Simulation summary

## the gas-phase dissociative ionization e⁻ + Mo(PMe3) → Mo⁺ + PMe3 + 2 e⁻
PBE0-D3(BJ)//ωB97X-D3(BJ) results
remark: not checked against measurements; a ground state's spin is unsure
thermodynamic threshold energy at 0 K: 7.70 eV

## amorphous SiO2 film surface with an areal OH density of 4.1/nm², reaction O-[C3H9Si]* + MoF6 → O-MoF5* + [C3H9Si]F at a full inhibitor layer of (dimethylamino)trimethylsilane (bound by SiMe3(NMe2) + H* → SiC3H9* + C2H7N; 2.8 per nm²), less one molecule per cell,, 1.45 nm² supercell
rev-vdW-DF2//r²SCAN+rVV10 results
remark: not checked against measurements; an unconfirmed saddle; one patch of a glass that a learned potential made; the slab has a lower form
ΔE‡ relative to the separated reactants: 1.39 eV
surface reaction barrier starting from the adsorbed state: 1.71 eV

## EI fragmentation pathway HfO + e⁻ → Hf⁺ + O + 2e⁻ (gas phase)
ωB97M-V//ωB97X-D3(BJ) results
remark: not checked against measurements; includes a large, rough spin-orbit shift; spin-contaminated; an atom's spin-orbit lowering may be too small
thermodynamic threshold energy at 0 K: 14.66 eV

## α-Al2O3 (No. 167), Ru_{i}, M_tot = 1 μ_B at q = +1, M_tot = 2 μ_B at q = 0
DD-r²SCAN results
remark: the spin is unsure; such values missed their lab check
emission bandwidth at 0 K for electron capture by a center of charge +1: 0.86 eV
emission FWHM at 0 K for hole capture in charge state 0: 0.77 eV

## isolated neutral Al–Ta atom pair, lowest-energy state found, with respect to the isolated atoms
scalar-relativistic ωB97M-V results
remark: not checked against measurements
energy relative to the separated atoms at R = 0.6 Å: 743.7 eV
energy relative to the separated atoms at R = 0.7 Å: 434.8 eV
energy relative to the separated atoms at R = 0.8 Å: 271.8 eV

## amorphous HfO2 film surface with an areal OH density of 6.7/nm², reaction HfCl4 → HfCl3* + Cl* at a full inhibitor layer of (dimethylamino)trimethylsilane (bound by SiMe3(NMe2) + H* → SiC3H9* + C2H7N; 2.5 per nm²), less one molecule per cell,, surface cell area 1.19 nm², p = 10 Pa
transition-state theory on HSE06-D3(BJ)//r²SCAN+rVV10 results
remark: not checked against measurements; an unconfirmed saddle; in the adsorbed product the ligand only bridges to the surface; one patch of a glass that a learned potential made; with estimated vibrations
log10 of the backward rate constant (s⁻¹) at 250 °C: 5.5

## amorphous In-Ga-Zn oxide (In:Ga:Zn = 1:3:6), O atom (neighbours Ga at 1.90 Å (which has 3 O), Zn at 1.96 Å (3 O), Zn at 2.02 Å (4 O), In at 2.31 Å (6 O); 2.3 Å from the defect) at an O vacancy holding one H (charge 0; as H on metal; the missing O was bonded to 2 In, 1 Ga and 1 Zn; nearest metals In at 1.9 Å, Zn at 2.0 Å, Ga at 2.6 Å, In at 2.6 Å and Zn at 3.0 Å)
LAK on r²SCAN geometries results
remark: a learned potential made the glass; this form is never the stable one in HSE06
s-like net spin within the atom's PAW radius: 0.006 electrons
p-orbital spin population in the atom's PAW sphere: 0.059 electrons

## beta-Ga2O3 (C2/m), Be migration by the vacancy mechanism, path: the lowest for long-range travel along one line, on Ga's site, paired with a vacancy of Ga, charge -4
GGA-PBEsol results
remark: the pair may not be bound; not checked against measurements
migration barrier: 1.48 eV